DFT results

1. MgHf3N4 (Pm-3m, No. 221): HSE06 density of states within about 0.2 eV of the Fermi level 0.128 states/eV per atom, shear modulus (Hill average) 186.9 GPa, Young's modulus (Hill average) 453.0 GPa, elastic constant C11 522.2 GPa, elastic constant C12 131.9 GPa, elastic constant C44 181.6 GPa